intermetallic Pd3Ga4 (R-3m, No. 166) by DFT-r2SCAN → mass density 9.01 g/cc, atomization energy per atom 3.90 eV atom⁻¹, density of states at the Fermi level 0.396 per eV per atom
Sr3Sn4Se7 (C2) by DFT-r2SCAN → mass density 5.16 g/cc, decomposition energy (negative if stable) 39 meV/atom, atomization energy per atom 3.82 eV atom⁻¹
intermetallic RhAl3 (P6_3/mmc, No. 194) by DFT-r2SCAN → mass density 5.03 g/cc, decomposition energy (negative if stable) 3 meV/atom, atomization energy per atom 4.75 eV atom⁻¹, density of states at the Fermi level 0.17 per eV per atom
intermetallic Zn4Al (P-3m1, No. 164) by DFT-PBEsol → mass density 6.61 g/cc, density of states at the Fermi level 0.23 per eV per atom